## In4NP3 (Pmm2), neutral N vacancy, 32-atom cell
CAM-B3LYP results
remark: doubtful: the moment doesn't fit the electron count, so bands are partly filled on this k-mesh
calculated largest E_g near the Fermi energy: 0.442 eV
calculated HOMO-LUMO energy gap ΔE_HL: 0.000 eV
cell spin magnetic moment: 0.750 μ_B
maximum local spin moment: 0.053 μ_B